a parallel-plate capacitor of wurtzite-type Al0.67Sc0.33N(0001) with both W(110) plates grounded (8 cation planes thick, ordered alloy with zigzag chains of the rarer cation, bcc W strained to fit the film, abrupt single-domain model, with 1/3 N added for each outermost cation at its top interface, polarized away from the top interface, at the interface that the polarization points away from) was studied in r²SCAN+rVV10 (remark: not checked against measurements), where its number of contacts from film Sc to electrode W, normalized by interface area equals 14.5 per nm², its closest Sc(film)···W(electrode) contact equals 2.80 Å and its average length of interfacial contacts between Sc atoms of the film and W atoms of the electrode equals 3.33 Å.